{"compound": "the reactant complex of the gas-phase ligand exchange Sb(N(CH3)2)3 + Zn(C2H5)2 → Sb(N(CH3)2)2(C2H5) + Zn(N(CH3)2)(C2H5)", "system": "singlet", "method": "ωB97M-V//ωB97X-D3(BJ)", "remark": "not checked against measurements", "H − H(separated reactants) at 298 K [kJ mol⁻¹]": -55.3}
{"compound": "4H-SiC(11-20) with an overlayer of SiO2", "system": "Si vacancy (charge -2; spin moment 2 μB; 3.8 Å into the 4H-SiC from the interface; nearest its centre are C at 2.0 Å, C at 2.1 Å and C at 2.1 Å) in a stack", "method": "PBEsol on HSE06 geometries", "remark": "atoms' shifts narrowly missed their lab check; one small model of the interface", "defect-induced chemical shift of the silicon 2p binding energy (initial state, one atom, highest value among 3 environments at 3.0 Å from the defect centre) [eV]": -0.91, "initial-state Si 2p binding-energy shift caused by the defect (one atom 3.1 Å from the defect's centre, the 4th highest in value of 4 sorts there) [eV]": -1.38, "initial-state Si 2p binding-energy shift caused by the defect, mean over 2 atoms 3.1 Å from the defect's centre, the 3rd highest in value of 4 sorts there [eV]": -1.05, "initial-state Si 2p binding-energy shift caused by the defect, mean over 3 atoms 3.1 Å from the defect's centre, the 2nd highest in value of 4 sorts there [eV]": -0.92, "initial-state Si 2p binding-energy shift caused by the defect (mean over 2 atoms 3.1 Å from the defect's centre, the highest in value of 4 sorts there) [eV]": -0.85, "initial-state contribution to the defect-induced C 1s binding-energy shift of an atom 3.2 Å from the defect's center [eV]": -0.86}
{"compound": "Si on Ga's site with added H near the interface of pseudomorphic Al0.25Ga0.75N on GaN(0001)", "system": "4.2 Å into the Al0.25Ga0.75N from interface 1, the Ga face, (0001), of GaN against Al0.25Ga0.75N", "method": "HSE06", "remark": "one site in one model; the passivant doesn't stay bonded at the defect; its depth differs with its charge; not checked against measurements", "binding energy (positive if bound) relative to interstitial H 5.0 Å into the Al0.25Ga0.75N (Fermi level at the VBM of GaN) [eV]": -0.13, "binding energy (positive if bound) relative to interstitial H 5.0 Å into the Al0.25Ga0.75N (Fermi level at mid-gap of GaN) [eV]": -0.13}
{"compound": "Al(acac)Cl2 adsorbed on Al/Cu-terminated θ-CuAl2(101)", "system": "acac: acetylacetonate", "method": "r2SCAN+rVV10//rev-vdW-DF2", "remark": "the same calculation in rev-vdW-DF2 missed its lab check on binding energies; some starts fell apart, so it may be short-lived", "harmonic Gibbs free energy of adsorption at 10 Pa and 200 °C [eV]": 0.28, "harmonic Gibbs free energy of adsorption at 10 Pa and 300 °C [eV]": 0.60, "harmonic Gibbs free energy of adsorption at 10 Pa and 400 °C [eV]": 0.91}
{"compound": "amorphous As2Se3 network", "system": "reaction Se-Se + H2O → Se-OH + H-Se of one molecule with one Se-Se bond, representative 2.36 Å Se–Se bond, attacked Se with 1 Se + 1 As neighbours, leaving Se with 1 Se + 1 As at 108° to the bond", "method": "rev-vdW-DF2 on r2SCAN+rVV10 geometries", "remark": "not checked against measurements; a learned potential made the glass", "pre-reactive complex energy relative to the separated reactants (free molecule and empty glass) [eV]": -0.36}
{"compound": "aminated monoclinic HfO2(001), with 3.8 bridging NH2 and 3.8 bridging OH per nm², then modified (added HF: 0.9 per nm²)", "system": "recoil ejection of Hf(NH3) from the surface, 19.27 eV recoil of Hf(NH3) as a whole along the outward surface normal, 5 Hf-O and 1 Hf-F bonds to the surface, Hf 2.72 Å below the highest atom, 1.06 nm² cell, 0 K, single trajectory, departing fragment = kicked atoms plus any ligands still attached, minus any atoms that broke away", "method": "r2SCAN molecular dynamics", "remark": "may be off, as the trajectory didn't conserve energy well", "magnetic moment within the departing fragment's atomic spheres at 130.3 fs [Bohr magnetons]": 0.00, "magnetic moment within the departing fragment's atomic spheres at 161.8 fs [Bohr magnetons]": 0.00, "magnetic moment within the departing fragment's atomic spheres at 196.3 fs [Bohr magnetons]": 0.00, "magnetic moment within the departing fragment's atomic spheres at 241.3 fs [Bohr magnetons]": 0.00, "magnetic moment within the departing fragment's atomic spheres at 292.3 fs [Bohr magnetons]": 0.00, "magnetic moment within the departing fragment's atomic spheres at 347.8 fs [Bohr magnetons]": 0.00}
{"compound": "α-Al2O3", "space_group": "R-3c", "system": "defect pair of Al-site Zr and Al-site Ge, charge 0, atom: Zr with 6 O at 2.05 to 2.14 Å and 1 Ge at 2.55 Å, part of the defect", "method": "PBEsol ΔSCF on r2SCAN geometries", "remark": "such values missed their lab check, which had only other elements", "Zr 3d core-level shift with respect to Zr_Al in the +1 charge state [eV]": -1.83}
{"compound": "GaN (wurtzite), Zn content 25% and Sn content 25% of cation sites", "system": "unstressed, disorder represented by a single Ga24Zn12Sn12N48 quasirandom cell", "method": "r2SCAN+rVV10", "mean Bader charge on Ga atoms [e]": 1.65, "mean Bader charge on Zn atoms [e]": 1.12, "mean Bader charge on Sn atoms [e]": 2.02, "mean Bader charge on N atoms [e]": -1.61}
{"compound": "hydroxylated α-cristobalite SiO2(101) (single silanols, 4.9 OH/nm²)", "system": "reaction O-InMe2* + OH → O-InMe(OH)* + Me (ligand's substitution by a radical; following O-H* + InMe3 → O-InMe2* + CH4; the grafted In is bonded to one O and one OH of the surface), A_cell = 1.63 nm²", "method": "HSE06-D3(BJ)//r2SCAN+rVV10 with a ωB97M-V cluster correction", "remark": "not checked against measurements", "reaction energy after byproduct desorption, relative to the separated reactants [eV]": -1.27, "energy change on going from infinitely separated reactants to surface-bound products, before any desorb [eV]": -1.54, "E_des of the gas-phase product [eV]": 0.27}
{"compound": "β-Si3N4(0001) termination carrying 6.0 OH + 6.0 NH per nm²", "system": "N atom (in C11H24N3Zr; bonded to 2 C and Zr; N-C 1.45 Å, N-Zr 2.06 Å) of reacted ZrCp(NMe2)3 (turned into C11H24N3Zr (with H from the slab, on O)), coverage 0.67 × 10¹⁴ cm⁻²", "method": "r2SCAN+rVV10", "remark": "the surface is metastable, as it has a lower form; other products may be lower", "height along the surface normal, measured from the adsorbate-free slab's topmost heavy atom [Å]": 2.1}
{"compound": "AlN", "space_group": "P6_3mc", "system": "ordered alloy with boron at a site fraction x = 1/4 on the aluminum sublattice, wurtzite structure, neutral Al3BN4 cell of symmetry Cm, B fills whole (0001) planes, in tension along [0001], other stresses relaxed", "method": "r2SCAN", "remark": "not checked against measurements; the cell distorts with no load, and only one orientation of that was followed; B has broken a bond, so the cell is no longer wurtzite; earlier instabilities weren't tested", "ideal tensile strength (first maximum of the true stress) [GPa]": 54.4, "engineering strain corresponding to the ideal tensile strength [%]": 17.5, "Δσ_ideal/σ_ideal(pure host) [%]": 27.3}
{"compound": "amorphous indium gallium oxide with an atomic In:Ga ratio of 1:2", "system": "O atom (neighbours Ga at 1.88 Å (which has 5 O), Ga at 2.01 Å (6 O), In at 2.17 Å (6 O), In at 2.34 Å (6 O); 2.69 Å from the defect) at an O vacancy (charge +2; the missing O was bonded to 1 In and 2 Ga; nearest metals Ga at 2.1 Å, In at 2.1 Å, Ga at 2.2 Å, Ga at 2.6 Å and Ga at 3.4 Å)", "method": "r2SCAN with a full core hole", "remark": "such values missed their lab check; a learned potential made the glass", "shift in the O K-edge absorption threshold with respect to the same atom without the defect [eV]": 0.03, "shift in the center of gravity of the O K-edge absorption relative to the same atom without the defect [eV]": -0.37}
{"compound": "gaseous MgCpPh⁻", "system": "doublet, anion of: (cyclopentadienyl)(phenyl)magnesium", "method": "ωB97X-D3(BJ)", "Hirshfeld charge q(Mg) [e]": 0.13, "Hirshfeld charge of the cyclopentadienyl ligand [e]": -0.55, "Hirshfeld charge on the phenyl ligand [e]": -0.58, "Hirshfeld atomic spin population of magnesium": 0.70, "sum of Hirshfeld atomic spin populations over the Cp ligand": 0.16, "Hirshfeld spin population on the phenyl ligand": 0.15}
{"compound": "amorphous In-Ga-Zn-O (In:Ga:Zn = 5:1:6)", "system": "O atom (bonded to 1 In and 3 Zn; to 1 In and 2 Zn without the defect; 2.78 Å from the defect) at interstitial H (charge -1; as H on metal; nearest metals Zn at 1.7 Å, Zn at 1.8 Å, Zn at 2.9 Å, Zn at 2.9 Å and In at 3.1 Å)", "method": "LAK on r2SCAN geometries", "remark": "such values missed their lab check; a learned potential made the glass; usually not the lowest form at this charge", "¹⁷O C_Q [MHz]": -3.16}
{"compound": "Ru", "space_group": "P6_3/mmc", "system": "Al_Ru + B_i defect complex, supercell with 96 lattice sites", "method": "r2SCAN", "pair separation r(Al–B) for the most stable structure identified [Å]": 3.31}
{"compound": "InAs", "space_group": "F-43m", "system": "in shear on (110) along [001], other stresses relaxed", "method": "RPBE", "remark": "not checked against measurements", "engineering shear strain γm corresponding to the stress maximum [%]": 28}
{"compound": "Ta substituting for Al at the coincidence interface of RuAl(110) with Ti-terminated TiN(111)", "system": "solute replacing the most compressed Al atom, one per 1.64 nm², 13:21 surface-cell coincidence, 11.3° rotation, strain on TiN 1.7% and -1.2%", "method": "r2SCAN", "remark": "not checked against measurements; an idealized interface, with no sites tried inside the TiN", "energy change on moving the solute from a substitutional site in bulk RuAl to the segregation site [eV]": 0.33}
{"compound": "clean β-Ga2O3(010) slab", "system": "Hf atom (bonded to 4 Cl, and to 2 O of the surface) of intact adsorbed HfCl4, coverage 0.73 × 10¹⁴ cm⁻²", "method": "r2SCAN on r2SCAN+rVV10 geometries", "remark": "the surface is metastable, as it has a lower form; at best metastable, as a reacted form is lower; a bond of the surface opens", "ground-state q_Bader(Hf) [e]": 2.46, "Hf Bader charge (core-hole state, incl. hole charge) [e]": 2.49, "adsorbate's uptake of Bader electrons in response to core ionisation (overstates the charge transfer)": 0.40}
{"compound": "zinc-blende GaAs", "system": "defect pair of As-site Te and As-site C, defect charge of 0", "method": "r2SCAN", "remark": "such values missed their lab check; one k-point can split like atoms by about 0.3 eV", "initial-state As 3d BE shift vs. the perfect crystal (avg. of 2 atoms, 4.4 Å from defect center) [eV]": -0.08, "initial-state As 3d BE shift vs. the perfect crystal (avg. of 4 atoms, 5.2 Å from defect center) [eV]": -0.11, "initial-state As 3d core-level binding energy shift relative to the pristine crystal for an atom 5.9 Å from the defect center [eV]": -0.11, "initial-state As 3d core-level binding energy shift relative to the pristine crystal for an atom 6.1 Å from the defect center [eV]": 0.12}
{"compound": "rock-salt PbSe", "space_group": "Fm-3m", "system": "interstitial N, with the pure elements as reservoirs", "method": "HSE06", "remark": "a lower state may be missing; not checked against measurements", "formation energy (EF = Eg/2) [eV]": 3.16, "most stable charge state with the Fermi level at midgap [e]": -1, "formation energy (charge 0, Fermi level at VBM) [eV]": 3.52, "formation energy (charge -1, Fermi level at VBM) [eV]": 3.52}
{"compound": "wurtzite GaN", "space_group": "P63mc", "system": "Cd on Ga's site next to Sn on Ga's site, charge +1, spin 1/2, about Cs symmetry, nucleus: Ga with 4 N at 1.93 to 1.95 Å, 1.95 Å from the atom with the most spin", "method": "DD-PBE0 on HSE06 geometries", "remark": "the isotropic part lacks core polarization", "A_iso(⁶⁹Ga) [MHz]": -82.9, "axial hyperfine coupling constant b of ⁶⁹Ga (with A∥ = a + 2b) [MHz]": 1.70}
{"compound": "C", "space_group": "Fd-3m", "system": "Be on C's site next to interstitial H, charge 0, spin 1/2, about Cs symmetry, nucleus: C with 3 C at 1.50 to 1.51 Å, 1 H at 1.65 Å and 1 Be at 1.80 Å, with the most spin", "method": "PBEsol on HSE06 geometries", "remark": "probably depends on the cell's size", "isotropic HFCC for ¹³C [MHz]": 30.2, "anisotropic ¹³C HFC A_aniso (A∥ = A_iso + 2A_aniso) [MHz]": 22.1, "spin-up minus spin-down electron count in the atom's Voronoi cell [electrons]": 0.171}
{"compound": "ligand-transfer intermediate in the gas-phase reaction WO(CH3)Cl3 + Al(CH3)3 → WO(CH3)2Cl2 + Al(CH3)2Cl", "system": "singlet state, after bond formation but before bond cleavage", "method": "ωB97X-D3(BJ)", "r(Al–Cl) for the bond made in the reaction [Å]": 2.26, "bond order (Mayer) of the Al–Cl bond formed on going from reactants to products": 0.61}
{"compound": "Ta at the Σ5 (001) twist grain boundary in fcc Ir", "system": "substituting for Ir, 2.71 solute atoms per nm²", "method": "r2SCAN", "shortest Ta–Ir interatomic distance [Å]": 2.65, "Q_Bader of solute Ta [e]": 1.78, "extra boundary-normal displacement of the grains compared with the clean boundary (positive = expansion) [Å]": 0.03}